Calculated properties

According to r²SCAN+rVV10, an unsupported w-ZnO(11-20) film (P6_3mc, 10 cation layers) (clean slab with optimized in-plane lattice vectors, areas as cleaved) (remark: not checked against measurements) has a mean bond length of O bound to 3 cations (at the surface) of 1.89 Å and a mean Bader charge of O bound to 3 cations (at the surface) of -1.21 e.
According to r²SCAN on r²SCAN+rVV10 geometries, a surface O atom (bonded to Al, and to Mo of the adsorbate; 0.6 Å above the adsorbate-free surface's top heavy atom) beside the adsorbed product of the step O-MoF5* + H2O → O-MoF4(OH)* + HF (earlier: MoF6 binds at O-H and loses F as HF) on hydroxylated α-Al2O3(0001), with 15.3 bridging OH per nm² (coverage 0.73 per nm²) (remark: the product may have lower forms) has a Bader charge of O (ground state) of -1.00 e.
At the DFT-r2SCAN level, Cu substituting for Ru at the RuAl(110)/N-terminated TiN(111) coincidence interface (one impurity atom per 1.64 nm², near-coincidence match of 13:21 surface cells, in-plane rotation 11.3°, misfit accommodated by straining TiN 1.7% and -1.2%) (remark: this method missed its lab check; an idealized interface, with no sites tried inside the TiN; the host has moments that may be an artifact) shows a Rice-Wang change in the work of separation per solute atom (negative if embrittling) (solute on the TiN fracture surface) of 0.91 eV and a change in the work of separation per area (solute on the TiN fracture surface) of 0.09 J/m².
According to PBEsol at r²SCAN's lattice, C on O's site next to interstitial Cu in monoclinic HfO2 (space group P21/c) (charge -1, at a 4-fold site of O, C1 symmetry, local vibrational mode: the only one) (remark: its lab check passed, but had no case like this; may lie within the host's longitudinal optical band) has a harmonic wavenumber of 850 cm-1.
According to r²SCAN+rVV10, a surface Rh atom (bonded to 9 Rh, and to Cl of the adsorbate; 0.1 Å above the adsorbate-free surface's top heavy atom; one of 7 alike) beside the adsorbed product of the step MoCl5 → MoCl4* + Cl* on clean (111) surface of rhodium (surface coverage 1.01 nm⁻²) (remark: the product may have lower forms) has a shortest bond length Rh-Rh of 2.65 Å, a longest bond length Rh-Rh of 2.72 Å and a bond length Rh-Cl (to the adsorbate) of 2.62 Å.
At the ωB97M-V//ωB97X-D3(BJ) level, the unimolecular decomposition of the free TiCl2(NH2)2 cation to Cl + TiCl(NH2)2⁺ (remark: not checked against measurements) shows a dissociation energy at 0 K of 2.23 eV.
At the HSE06 on r²SCAN geometries level, a Zn atom (bonded to 5 O at 1.92 to 2.42 Å) in indium zinc oxide (amorphous, 1 In per 5 Zn) (defect-free, melt-quenched sample 1) (remark: such values missed their lab check; a learned potential made the glass) shows a quadrupole coupling C_Q of ⁶⁷Zn of 17.2 MHz.
According to DFT-HSE06, LaPd5 (space group P6/mmm) (r2SCAN structure) has a mean Fermi velocity of 5.12 ×10⁵ m/s.
At the LDA on r²SCAN+rVV10 geometries level, bulk monoclinic (P21/c) ZrO2 (clamped to the polar phase's lattice in its (001) plane, twofold axis a along the polar phase's long axis) (remark: not checked against measurements) shows an energy relative to the polar phase at that lattice of -37 meV per formula unit.
At the DFT-HSE06 level, an O vacancy holding two H in amorphous In-Ga oxide (In:Ga = 1:2) (Fermi level at the conduction band minimum, against ½O2 and ½H2) (remark: a learned potential made the glass; not checked against measurements) shows a standard deviation over sites of the formation energy (charge +2) of 0.34 eV and a standard deviation over sites of the formation energy (charge 0) of 0.40 eV.
According to rev-vdW-DF2//r²SCAN+rVV10, the reaction O-H* + SiHCl3 → O-SiHCl2* + HCl (first ligand exchange) on a-InGaZnO4 at a surface coverage of 6.9 OH/nm² (slab area 1.16 nm² per cell) (remark: r2SCAN+rVV10 missed its lab check on barriers; a higher saddle may lie on the way; one patch of a glass that a learned potential made) has a transition-state energy (relative to the separated reactants) of -0.72 eV and a reverse barrier (from the adsorbed products) of 0.34 eV.
According to ωB97M-V//ωB97X-D3(BJ), gaseous RhS (name: rhodium monosulfide) has a ground-state spin multiplicity of 4.
According to DFT-r2SCAN, Cu on Ni's site in amorphous Ni55W45 (mean over sites) (remark: this method missed its lab check; a learned potential made the glass; only 1 site gave a value; sites were chosen for an easy hop of the host's atom) has an activation energy of the vacancy hop relative to Ni's own (barrier difference less binding) of 0.07 eV.
At the harmonic transition-state theory on optB88-vdW//rev-vdW-DF2 level, the reaction AlH3I* + Cu* → AlH2I* + CuH* on Cu(111) (remark: the same calculation in rev-vdW-DF2 missed its lab check on barriers) shows a log10 of the backward rate constant in s⁻¹ (300 °C, per site at unit coverages) of 11.8.
At the transition-state theory on r²SCAN+rVV10 level, HfCl4 adsorbed on a full inhibitor layer of butanal (bound by butanal → C4H7O* + ½ H2; 5.9 per nm²), less one molecule per cell, on bare molybdenum(110) (simulation cell cross-section 1.54 nm²) (remark: not checked against measurements; the adsorbed precursor has a lower state, perhaps behind a barrier; with estimated vibrations) shows a log10 of the rate constant of molecular desorption in s⁻¹ (150 °C) of 12.5.
According to ωB97M-V//ωB97X-D3(BJ), gaseous SiMe3(OtBu) (name: (tert-butoxy)trimethylsilane) (remark: not checked against measurements) has a vertical ionization energy of 9.51 eV and an adiabatic ionization energy of 8.99 eV.
At the rev-vdW-DF2 level, CH3NH* → CH3N* + H* on Ni/Si-terminated NiSi(111) (remark: this method missed its lab check) shows an activation barrier from the adsorbed reactant of 0.73 eV.
At the binary-encounter-Bethe (BEB) theory on Hartree-Fock orbitals with an ωB97M-V threshold level, gaseous Ir(thd)(CO)2 (name: dicarbonyl(2,2,6,6-tetramethyl-3,5-heptanedionato)iridium) (remark: not checked against measurements; Hartree-Fock's electronic state may differ from DFT's) shows a peak total electron-impact ionization cross section of 38.6 Å² and an electron energy at the peak of the ionization cross section of 82 eV.
According to ωB97M-V//ωB97X-D3(BJ), gaseous PdF3 (name: palladium trifluoride) has a change in the anion's energy on relaxing from the neutral's geometry of -0.40 eV.
According to DFT-PBEsol, C_i at the asymmetric 70° GB (10 -6 -4 1)/(8 -6 -2 -9), hcp Ru (rank 1 among 94 sites, lowest MLIP energy first, solute density 0.99 nm⁻²) (remark: not checked against measurements) has a segregation energy from its most stable site in bulk Ru (negative if bound) of -1.63 eV.
According to ωB97M-V/SMD//B3LYP-D4 with no outer waters, the aqueous equilibrium [Sn(H2O)5]²⁺ + NH2OH ⇌ [Sn(NH2OH)(H2O)5]²⁺ (ligand, in any protonation state: hydroxylamine) (remark: this method missed its lab check; the method's mean absolute error on like measurements is 8.1 log units) has a log10 of the binding constant at 25 °C of 3.3 and a standard Gibbs energy of reaction at 25 °C of -19.0 kJ/mol.
At the B2GP-PLYP-D3(BJ)//ωB97X-D3(BJ) level, gaseous Ir(OMe)3 (name: trimethoxoiridium) (remark: not checked against measurements) shows a vertical ionization energy of 7.94 eV, an adiabatic ionization energy of 7.66 eV, a vertical electron affinity of 0.09 eV, an adiabatic electron affinity of 1.01 eV and an anion vertical detachment energy of 2.03 eV.
At the r²SCAN ΔSCF on r²SCAN+rVV10 geometries level, a C atom (bonded to N and 2 C; one of 2 alike) of intact adsorbed benzotriazole on Si(100)-p(2×2) (clean, buckled dimers) (surface coverage 0.85 nm⁻²) (remark: not checked against measurements; less sure, as electrons probably drifted into a level that the hole pulls down) shows a core-level C 1s binding-energy shift (relative to C bonded to N and 2 C in gaseous benzotriazole, 1.38, 1.40 and 1.41 Å from its heavy neighbours) of -0.17 eV and a final-state (screening) part of the C 1s shift (relative to C bonded to N and 2 C in gaseous benzotriazole, 1.38, 1.40 and 1.41 Å from its heavy neighbours) of -2.29 eV.
At the DFT-r2SCAN level, substitutional S on Ti sites at the (131) twin boundary of C54-TiSi2 (substituting for Ti on the boundary plane, one solute atom per 0.73 nm², with a the shortest axis and c the longest) (remark: not checked against measurements; the solute relaxes over 1 Å off that site) shows a segregation energy from a substitutional site in bulk TiSi2 (negative if bound) of -0.09 eV.